When BaMgIn3 (I-4m2) (at 2 GPa) is calculated with HSE06, the N(E) within ~0.2 eV of E_F is 0.248 states/eV per atom.
We ran r2SCAN on Ag5 Al2 (I4/mmm) (P = 5 GPa) and found that its N(E) within ~0.2 eV of E_F is 0.214 states/eV per atom.
When Cd1 S1 Te2 Zn2 (C222) is calculated with LDA, the N(E) within ~0.2 eV of E_F is 0.022 states/eV per atom.
When Mg3Pd4Ga2 (P-3m1) (-1.2% biaxial strain in the (0001) plane) is calculated with r²SCAN+SOC, the N(E) within ~0.2 eV of E_F is 0.342 states/eV per atom and the average in-plane stress (tensile positive) is -3.033 GPa.
When ordered Mg0.25Cd0.75 (Pmmn) is calculated with WC, the N(E) within ~0.2 eV of E_F is 0.295 states/eV per atom.
When antiperovskite Sc3InN (Pm-3m) is calculated with rev-vdW-DF2, the N(E) within ~0.2 eV of E_F is 0.477 states/eV per atom, the modulus of rigidity (Hill average) is 83.59 GPa, the Young's modulus E in the Hill approximation is 199.6 GPa, the C11 is 218.5 GPa, the C12 is 53.75 GPa and the C44 is 84.42 GPa.
We ran PBEsol+SOC on Al1 Ba1 In2 Mn1 (P4/mmm) and found that its N(E) within ~0.2 eV of E_F is 0.450 states/eV per atom.
We ran MS-B86bl on C2 Ni1 Tb1 (Amm2) and found that its N(E) within ~0.2 eV of E_F is 0.885 states/eV per atom, its avg. Fermi velocity v_F is 1.336 10⁵ m/s, its spin polarisation of the electronic states near the Fermi level is -71.08 % and its largest single-site spin moment (m_max) is 5.767 μB.
When C1 Pb2 Sn1 (Ama2) is calculated with mTASK, the N(E) within ~0.2 eV of E_F is 0.250 states/eV per atom.
When B8 Mn1 Re1 (P2/m) is calculated with SCAN, the N(E) within ~0.2 eV of E_F is 0.203 states/eV per atom, the spin polarisation of the electronic states near the Fermi level is -0.51 % and the largest single-site spin moment (m_max) is 0.844 μB.
When Al8 Ta1 (I4/mmm) is calculated with HISS+SOC, the N(E) within ~0.2 eV of E_F is 0.469 states/eV per atom.
We ran PBEsol on Sr2RhCoSi2 (P-4m2) (+3.6% biaxial strain in the (001) plane, other dimensions held) and found that its N(E) within ~0.2 eV of E_F is 0.725 states/eV per atom and its average in-plane stress (tensile positive) is 5.128 GPa.
We ran LDA (VWN) on Mg1 N1 Sc2 (P6_3/mmc) (+3% biaxial strain parallel to (0001)) and found that its N(E) within ~0.2 eV of E_F is 1.036 states/eV per atom.
When Nb2SC MAX phase (P6_3/mmc) is calculated with r2SCAN, the N(E) within ~0.2 eV of E_F is 0.424 states/eV per atom.
We ran OFR2 on OsRuRh8 (P2/m) (-3% biaxial strain in the (100) plane) (remark: doubtful: the average over energy may be far from the value at the Fermi level itself, and can even change the other way) and found that its N(E) within ~0.2 eV of E_F is 1.115 states/eV per atom.
When Ru7Ir (I4/mmm) is calculated with HSE06, the N(E) within ~0.2 eV of E_F is 0.683 states/eV per atom.
We ran PBEsol on GdCoGe3 (Cmmm) and found that its N(E) within ~0.2 eV of E_F is 0.570 states/eV per atom, its spin polarisation of the electronic states near the Fermi level is -7.89 %, its modulus of rigidity (Hill average) is 61.21 GPa, its Young's modulus E in the Hill approximation is 154.7 GPa, its largest single-site spin moment (m_max) is 7.003 μB and its energy difference ΔE with respect to the I4mm phase is 24.07 meV/atom.
We ran r2SCAN on Cu1 Rh1 Sn3 (I4mm) (in the RhCuAl3 lattice) and found that its N(E) within ~0.2 eV of E_F is 0.458 states/eV per atom.
We ran HSE06 on La3 Mg1 Ru1 (Pm-3m) and found that its N(E) within ~0.2 eV of E_F is 0.598 states/eV per atom.
We ran PBEsol on Fe5 Pt3 (P4/mmm) and found that its N(E) within ~0.2 eV of E_F is 1.036 states/eV per atom, its spin polarisation of the electronic states near the Fermi level is -49.20 % and its largest single-site spin moment (m_max) is 2.714 μB.
We ran r2SCAN on Al1 Co2 Cu2 Ir1 (Imm2) and found that its N(E) within ~0.2 eV of E_F is 0.733 states/eV per atom, its spin polarisation of the electronic states near the Fermi level is -50.23 % and its largest single-site spin moment (m_max) is 1.820 μB.
When TaNbIr (Fmmm) is calculated with r²SCAN-L, the N(E) within ~0.2 eV of E_F is 0.857 states/eV per atom.
When Co1 Ni2 (C2/m) is calculated with PBEsol, the N(E) within ~0.2 eV of E_F is 1.068 states/eV per atom, the spin polarisation of the electronic states near the Fermi level is -71.00 % and the largest single-site spin moment (m_max) is 1.660 μB.
We ran r2SCAN on Br6 Ir1 Zn1 (R-3) and found that its N(E) within ~0.2 eV of E_F is 0.666 states/eV per atom.
When ZrMoCN (P3m1) is calculated with r2SCAN, the N(E) within ~0.2 eV of E_F is 0.386 states/eV per atom.
When Ag4 In1 Sc5 (P4/mmm) (+1.5% biaxial strain parallel to (001)) is calculated with r2SCAN, the N(E) within ~0.2 eV of E_F is 0.738 states/eV per atom, the strain energy E_s is 2.604 meV/atom and the average in-plane stress (tensile positive) is 1.406 GPa.
When Hf1 Ta3 V4 (P4/mmm) (in the HfTa3Mo4 lattice) is calculated with SG4, the N(E) within ~0.2 eV of E_F is 1.859 states/eV per atom.
We ran rev-vdW-DF2 on Sn2 Te3 (R-3m) (+3.6% biaxial strain parallel to (0001)) and found that its N(E) within ~0.2 eV of E_F is 0.577 states/eV per atom and its average in-plane stress (tensile positive) is 0.899 GPa.
We ran r²SCAN+D3(BJ) on Ge3 S1 Se3 Te2 (P3m1) (-2.4% biaxial strain parallel to (0001)) and found that its N(E) within ~0.2 eV of E_F is 0.486 states/eV per atom and its average in-plane stress (tensile positive) is -3.035 GPa.
When TaMo2Se4Te2 (P3m1) is calculated with r²SCAN+D3(BJ), the N(E) within ~0.2 eV of E_F is 0.519 states/eV per atom.
We ran N12 on Ag1 Zn5 (Cmmm) (+2.4% equibiaxial strain in (001), other strain components zero) and found that its N(E) within ~0.2 eV of E_F is 0.299 states/eV per atom.
We ran PBEsol on Ru2 V3 (P4/mmm) (+1% biaxial strain parallel to (110)) and found that its N(E) within ~0.2 eV of E_F is 1.159 states/eV per atom and its average in-plane stress (tensile positive) is 3.915 GPa.